1. O vacancy in amorphous In–Ga–Zn–O with a cation ratio In:Ga:Zn of 2:1:3, N = 162 atoms, sample 7: DD-PBE0 + transition-state theory with r²SCAN prefactors (remark: a learned potential made the glass; not checked against measurements) log10 of the defect's diffusivity in cm²/s (charge +2, at 100 °C) -20.4, log10 of the defect's diffusivity in cm²/s (charge +2, at 200 °C) -16.3, log10 of the defect's diffusivity in cm²/s (charge +2, at 300 °C) -13.6, log10 of the defect's diffusivity in cm²/s (charge +2, at 400 °C) -11.8
2. O-site vacancy in 1:1 In:Zn amorphous oxide (cation atomic ratio), N = 162 atoms, sample 4: HSE06 (relaxed in HSE06) + transition-state theory with r²SCAN prefactors (remark: a learned potential made the glass; not checked against measurements; the highest saddle's energy is only estimated) log10 of the defect's diffusivity in cm²/s (charge +2, at 100 °C) -20.6, log10 of the defect's diffusivity in cm²/s (charge +2, at 200 °C) -16.5, log10 of the defect's diffusivity in cm²/s (charge +2, at 300 °C) -13.9, log10 of the defect's diffusivity in cm²/s (charge +2, at 400 °C) -12.0
3. an O vacancy in amorphous Ga-Zn oxide (Ga:Zn = 1:2), 156-atom sample no. 5: HSE06 (relaxed in HSE06) + transition-state theory with r²SCAN prefactors (remark: a learned potential made the glass; not checked against measurements) log10 of the defect's diffusivity in cm²/s (charge +2, at 100 °C) -21.5, log10 of the defect's diffusivity in cm²/s (charge +2, at 200 °C) -16.9, log10 of the defect's diffusivity in cm²/s (charge +2, at 300 °C) -13.8, log10 of the defect's diffusivity in cm²/s (charge +2, at 400 °C) -11.7
4. H at an interstitial site in amorphous In-Ga-Zn oxide (In:Ga:Zn = 2:1:1 at. ratio), N = 171 atoms, sample 4: HSE06 + transition-state theory with r²SCAN prefactors (remark: a learned potential made the glass; the activation energy is too high, to judge by measurements) log10 of the defect's diffusivity in cm²/s (charge +1, at 100 °C) -16.2, log10 of the defect's diffusivity in cm²/s (charge +1, at 200 °C) -13.4, log10 of the defect's diffusivity in cm²/s (charge +1, at 300 °C) -11.6, log10 of the defect's diffusivity in cm²/s (charge +1, at 400 °C) -10.3
5. O-site vacancy in 1:5 Ga:Zn amorphous oxide (cation atomic ratio), N = 150 atoms, sample 7: HSE06 (relaxed in HSE06) + transition-state theory with r²SCAN prefactors (remark: a learned potential made the glass; not checked against measurements; corrected for the glass's own relaxation) log10 of the defect's diffusivity in cm²/s (charge +2, at 100 °C) -21.2, log10 of the defect's diffusivity in cm²/s (charge +2, at 200 °C) -17.1, log10 of the defect's diffusivity in cm²/s (charge +2, at 300 °C) -14.4, log10 of the defect's diffusivity in cm²/s (charge +2, at 400 °C) -12.5
6. an O vacancy in amorphous InGaZnO4 of low density (5.24 g/cm³), 168-atom sample no. 8: HISS + transition-state theory with r²SCAN prefactors (remark: a learned potential made the glass; not checked against measurements) log10 of the defect's diffusivity in cm²/s (at 100 °C, Fermi level at the conduction band minimum, with trapping at charge 0) -31.4, log10 of the defect's diffusivity in cm²/s (at 200 °C, Fermi level at the conduction band minimum, with trapping at charge 0) -24.9, log10 of the defect's diffusivity in cm²/s (at 300 °C, Fermi level at the conduction band minimum, with trapping at charge 0) -20.7, log10 of the defect's diffusivity in cm²/s (at 400 °C, Fermi level at the conduction band minimum, with trapping at charge 0) -17.8
7. H at an interstitial site in amorphous In-Ga-Zn oxide (In:Ga:Zn = 4:2:3 at. ratio), N = 168 atoms, sample 4: HSE06 + transition-state theory with r²SCAN prefactors (remark: a learned potential made the glass; the activation energy is too high, to judge by measurements) log10 of the defect's diffusivity in cm²/s (charge +1, at 100 °C) -22.5, log10 of the defect's diffusivity in cm²/s (charge +1, at 200 °C) -17.9, log10 of the defect's diffusivity in cm²/s (charge +1, at 300 °C) -14.8, log10 of the defect's diffusivity in cm²/s (charge +1, at 400 °C) -12.7
8. O vacancy in amorphous In–Ga–Zn–O with a cation ratio In:Ga:Zn of 3:1:2, N = 168 atoms, sample 1: DD-PBE0 + transition-state theory with r²SCAN prefactors (remark: a learned potential made the glass; not checked against measurements; corrected for the glass's own relaxation) log10 of the defect's diffusivity in cm²/s (charge +2, at 100 °C) -19.3, log10 of the defect's diffusivity in cm²/s (charge +2, at 200 °C) -15.4, log10 of the defect's diffusivity in cm²/s (charge +2, at 300 °C) -13.0, log10 of the defect's diffusivity in cm²/s (charge +2, at 400 °C) -11.2